According to HSE, C10H5BrF6O3S (P-1) has a calculated direct gap Eg^dir of 4.03 eV and a calculated band-gap energy (incl. SOC) of 3.93 eV. At the r2SCAN+rVV10 level, RbK2GaAs2 (Ibam) shows a mean atomic volume of 32.2 Å3/atom. According to r²SCAN, potassium yttrium polyphosphate (KYP4O12) (P21) has a single-crystal elastic constant C44 of 31.8 GPa, a single-crystal elastic constant C55 of 54.0 GPa, a single-crystal elastic constant C66 of 42.7 GPa, a single-crystal elastic constant C15 of -8.6 GPa, a single-crystal elastic constant C25 of -13.5 GPa and a single-crystal elastic constant C35 of 3.1 GPa. According to r²SCAN, Pt2Mg (Cmcm) has a N(EF) of 0.44 per eV per atom. According to r2SCAN+rVV10, C8H8O2Se (P-1) has a C–H nearest-neighbor distance of 1.09 Å, a C–O nearest-neighbor distance of 1.30 Å, a C–C nearest-neighbor distance of 1.38 Å and a C–Se nearest-neighbor distance of 1.84 Å. According to r²SCAN, Rb2Rh(IO3)6 (R-3) has a mean atomic volume of 16.0 Å3/atom. At the r2SCAN+rVV10 level, PtNiTe4 (P2/m) shows a ρ × λ (worst axis) of 19.8 ×10⁻¹⁶ Ω m². At the r2SCAN+U level, W2NpNaO8 (I-4) shows a number of electrons in occupied 6d states per Np atom of 1.1, a Np 6d-band center vs. VBM (occupied states) of -5.82 eV, a number of electrons in occupied 5f states per Np atom of 4.1, a Np 5f-band center vs. VBM (occupied states) of -0.22 eV, a number of electrons in occupied 5d states per W atom of 3.1 and a W 5d-band center vs. VBM (occupied states) of -6.40 eV. According to r2SCAN+rVV10, Tb(NO3)3 (P21/c) has an elastic shear modulus of 15.3 GPa, a modulus of elasticity in tension of 38.8 GPa, a Poisson coefficient of 0.27, a crystallographic density Dx of 3.60 g/cm³, a hydrostatic bulk modulus of 25.7 GPa and a universal elastic anisotropy index of 1.7. According to r2SCAN+rVV10, AcLiCl4 (I41/a) has an effective mass of conduction electrons within the a–b plane of 8.9 mₑ and a me* along c of 11 mₑ. According to r²SCAN, AlPd9Ta2 (P4/mmm) has a compression modulus of 208 GPa. According to r2SCAN+rVV10, Al2Se2BrCl (Cm) has an average net Bader charge per Al atom of 2.29 e, an average net Bader charge per Se atom of -1.48 e, an average net Bader charge per Br atom of -0.79 e and an average net Bader charge per Cl atom of -0.83 e. At the r²SCAN level, ScMgAu2Zn2 (P-3m1) shows a compression modulus of 96 GPa. At the r²SCAN level, Sc2MoRh5B2 (P4/mbm) shows an unscreened free-carrier plasma energy ħω_p of 3.68 eV, a minimum unscreened plasma energy over polarizations of 2.11 eV, a lowest plasmon energy of 16.63 eV, a percentage of solar radiation absorbed by an opaque slab of 45 %, a visible light transmittance of a 10 nm film of 21 % and a hyperbolic bandwidth of 0.00 eV. At the r²SCAN level, rock-salt zirconium monoarsenide shows an average net Bader charge per Zr atom of 1.67 e and an average net Bader charge per As atom of -1.67 e. According to r²SCAN, keatite (silicon(IV) oxide) has a crystallographic density Dx of 2.44 g/cm³. Measurements on SiO2 (tridymite, orthorhombic) find a density of 2.27 g/cm³. According to r2SCAN+U+rVV10, CrRb3Cl7 (P4/mbm) has a magnetic moment of 0.18 μB per atom. According to r²SCAN, Y6S5 (C2/m) has a single-crystal elastic constant C44 of 59.3 GPa, a single-crystal elastic constant C55 of 63.3 GPa, a single-crystal elastic constant C66 of 44.8 GPa, a single-crystal elastic constant C15 of -21.6 GPa, a single-crystal elastic constant C25 of 21.3 GPa and a single-crystal elastic constant C35 of -0.4 GPa. According to r²SCAN, Pt2FeSc (P4/mmm) has an average net Bader charge per Sc atom of 1.66 e, an average net Bader charge per Fe atom of 0.51 e and an average net Bader charge per Pt atom of -1.08 e. According to r2SCAN shifted to the HSE06 gap, KNaMg2P2 (P4mm) has a calculated offset of the absorption onset above the band gap of 0.04 eV, a photon energy hν at the 10 per micron onset of direct absorption of 3.33 eV, a direct contribution to the absorption coefficient at 589 nm of 0.00 per μm and an ideal PCE at 0.5 μm absorber thickness (direct transitions only) of 17.1 %. At the r²SCAN level, LaCrPoO6 (P-31c) shows a ΔEf of -2.12 eV/atom. According to r²SCAN, Mg3Rh4B2 (P2/m) has a lightness in the CIE L*a*b* color space of 79, a CIELAB a* of -3, a CIE 1976 b* coordinate of 5 and a C*ab of 5. At the r²SCAN level, Pa2MnCuO8 (P1) shows a size of the spin moment per copper atom with spin-orbit interaction included of 0.66 μB and a size of the spin moment per manganese atom with spin-orbit interaction included of 2.51 μB. According to r²SCAN, Ir4HfCa2Ge3 (P-4m2) has an average net Bader charge per Ca atom of 1.43 e, an average net Bader charge per Hf atom of 1.65 e, an average net Bader charge per Ir atom of -1.25 e and an average net Bader charge per Ge atom of 0.16 e. According to r²SCAN, GaIr2Sc (P4/mmm) has a density of states at the Fermi level with spin-orbit coupling of 0.15 per eV per atom. At the r²SCAN level, Bi2RuTi6 (P-62m) shows an average net Bader charge per Ti atom of 1.01 e, an average net Bader charge per Ru atom of -2.73 e and an average net Bader charge per Bi atom of -1.67 e. According to r2SCAN+U, SrCr3P4O14 (P21/c) has a number of electrons in occupied 3d states per Cr atom of 4.4, a Cr 3d-band center vs. VBM (occupied states) of -1.96 eV, a number of electrons in occupied 3p states per P atom of 1.0, a P 3p-band center vs. VBM (occupied states) of -8.07 eV, a number of electrons in occupied 2p states per O atom of 4.9 and an O 2p-band center vs. VBM (occupied states) of -5.96 eV. According to r2SCAN shifted to the HSE06 gap, SrLi2Se2 (P-3m1) has a refractive index in the long-wavelength limit of 2.12, a high-frequency dielectric constant ε∞ of 4.49, a 589 nm refractive index of 2.21, an optical anisotropy Δn in the long-wavelength limit of 0.010, a 589 nm birefringence of 0.010 and an Abbe number of 17. At the r2SCAN+rVV10 level, Ag2InSe3 (Cc) shows an average net Bader charge per Ag atom of 0.35 e, an average net Bader charge per In atom of 1.12 e and an average net Bader charge per Se atom of -0.61 e. According to r2SCAN+rVV10, Mg3K2Br8 (C2/m) has a me* along b of 0.34 mₑ, an electron effective mass perpendicular to the bc plane of 0.36 mₑ and a me* along c of 0.37 mₑ. At the r²SCAN level, GaZr6Sb2 (P-62m) shows a number of electrons in occupied 5s states per Sb atom of 1.5, a Sb 5s-band center vs. EF (occupied states) of -10.25 eV, a number of electrons in occupied 5p states per Sb atom of 3.7 and a Sb 5p-band center vs. EF (occupied states) of -3.62 eV. At the r2SCAN+U level, MnNi2GeO6 (R3) shows a ΔEf of -1.59 eV/atom.